DFT results

SrCaIr3O8 (R3m), neutral Ir vacancy, 26-atom cell, from the pure elements by BLYP (remark: doubtful: it includes the strain energy of another functional's geometry) => E_form 2.61 eV
HfSeTe, neutral Te-on-Se antisite defect (Te_Se) in a sheet, supercell of 36 atoms at an in-plane biaxial strain of +4.8%, chemical potentials of the pure elements by DFT (PBE) => E_form 0.66 eV
Mo4SeTe7 (P3m1), neutral Mo-on-Te antisite (site 5 of 7), 36-atom cell, from the pure elements by DFT-LDA (remark: doubtful: it includes the strain energy of another functional's geometry) => E_form 4.19 eV
InAl2N3 (P3m1), neutral Al vacancy (site 3 of 4), 36-atom cell, from the pure elements by DFT (PBEsol) => E_form 8.43 eV
PtTe2 (P-3m1), neutral Pt vacancy, 27-atom cell, Pt-rich by PBE+D3(BJ) => E_form 1.98 eV
trigonal Zn5MgO6 (P3m1, trigonal), neutral missing O atom (v_O) (site 6 of 6), supercell size: 36 atoms, reference: pure elements by DFT (PBE) => E_form 5.28 eV
tetragonal NbTiCN (P4/mmm, tetragonal), neutral missing Ti atom (v_Ti), supercell size: 32 atoms, reference: pure elements by AM05 (remark: doubtful: it includes the strain energy of another functional's geometry) => E_form 4.34 eV
Hf3Ge3N8 (R3), neutral N interstitial, 28-atom cell, from the pure elements by PET-OMat-S (machine-learned potential) => E_form 1.75 eV
CuPt-ordered GaAs0.5Sb0.5, neutral As-on-Sb antisite defect (As_Sb), supercell size: 28 atoms, reference: pure elements by DFT (PBEsol) (remark: doubtful: it includes the strain energy of another functional's geometry) => E_form -0.35 eV
tetragonal AgZr2 (I4/mmm, tetragonal), neutral missing Zr atom (v_Zr), 27-atom cell, Ag-rich growth conditions by PET-OMat-S (machine-learned potential) => E_form 2.46 eV
skippenite (Bi2Se2Te) (R-3m), neutral Bi-on-Se antisite, 35-atom cell, from the pure elements by r2SCAN+D3(BJ) => E_form 1.28 eV
monoclinic ordered Ga0.5Al0.5Sb (Cm, monoclinic), neutral Al-on-Ga antisite defect (Al_Ga) (site 1 of 3), supercell size: 36 atoms, reference: pure elements by PET-MAD-S 1.6 (machine-learned potential) => E_form -0.06 eV